Simulation summary

With rev-vdW-DF2, we obtain for the band of the Si-O stretch of OH bonded to Si (mixed with the motion of the slab's own bonds; 2 modes per cell) at the reacting site before the step O-HfBr3* + H → O-HfBr2* + HBr (earlier: HfBr4 binds at O-H and loses Br as HBr) on α-cristobalite SiO2(101) with a single-silanol density of 4.9 nm⁻² (slab model with a cell area of 1.6 nm²) (remark: such values missed their lab check in r2SCAN+rVV10) a harmonic wavenumber (intensity-weighted mean) of 925 cm-1. With RPBE at r2SCAN's lattice, we obtain for the carbon-carbon pair (C_O–C_O) in HfO2 (space group #29) (charge +4, at a 4-fold site of O, C1 symmetry, local vibrational mode: the 2nd highest of 4) (remark: its lab check passed, but had no case like this) a harmonic wavenumber of 1076 cm-1. With r2SCAN+rVV10, we obtain for a gain peak (mostly the rock of CH3 bonded to O) in the infrared difference spectrum (after less before, reacting groups only, field normal to the surface, 20 cm-1 line width) of the step O-H* + SiPh(OMe)3 → O-SiPh(OMe)2* + MeOH on hydroxylated (0001) surface of α-Al2O3 at a bridging OH coverage of 15.3 nm⁻² (slab model with a cell area of 1.4 nm²) (remark: such values missed their lab check in r2SCAN+rVV10; the product may have lower forms) a harmonic wavenumber of 1207 cm-1.